DFT-HSE06 gives a gallium antisite on the nitrogen site in GaN (charge +2, spin 1, about C3v symmetry, nucleus: N with 4 Ga at 1.92 to 1.96 Å, 3.3 Å from the atom with the most spin, mean of 3 alike) a ¹⁴N A-tensor eigenvalue of smallest magnitude of 2.42 MHz, a ¹⁴N principal hyperfine coupling constant (middle by magnitude) of 2.47 MHz, a ¹⁴N hyperfine A-tensor eigenvalue with the largest absolute value of 5.57 MHz and a core contribution to A_iso(¹⁴N) of -0.86 MHz.

DFT-HSE06 gives manganese on the silicon site in beta-Si3N4 (charge +1, spin 1, about Cs symmetry, nucleus: N with 1 Mn at 1.77 Å and 2 Si at 1.77 Å, 1.77 Å from the atom with the most spin) a ¹⁴N A-tensor eigenvalue of smallest magnitude of -2.82 MHz, a ¹⁴N principal hyperfine coupling constant (middle by magnitude) of -4.85 MHz, a ¹⁴N hyperfine A-tensor eigenvalue with the largest absolute value of -8.83 MHz and a core contribution to A_iso(¹⁴N) of 0.34 MHz.